Computed values

At the r2SCAN level, W_Ga-H complex near the a-Al$_{2}$O$_{3}$/a-InGa$_{3}$Zn$_{2}$O$_{8}$ interface (6.3 Å into the a-InGa$_{3}$Zn$_{2}$O$_{8}$ from interface 1) (remark: one site in one model; the glass itself may hold the carrier; includes a wider rearrangement of the stack; an unsure charge correction; the same calculation in HSE06 missed its lab check) shows a trap energy E$_{T}$ − E$_{V}$ for the +4/+3 transition, with respect to the a-InGa$_{3}$Zn$_{2}$O$_{8}$ valence band of 1.71 eV.

According to r2SCAN, an O vacancy near the interface of amorphous HfO2 on amorphous InGa3Zn2O8 (4.1 Å into the amorphous InGa3Zn2O8 from interface 1, at a site bonded to 1 Ga + 2 In) (remark: one site in one model; one charge is only metastable; the glass itself may hold the carrier; the same calculation in HSE06 missed its lab check) has a trap energy E$_{T}$ − E$_{V}$ for the +1/0 transition, with respect to the a-InGa$_{3}$Zn$_{2}$O$_{8}$ valence band of 1.85 eV.